[GGA-PBEsol] ScInYGaN4 (P2/m) (remark: doubtful: the gap is so narrow that the bands may be inverted): electron effective mass = 0.07 m0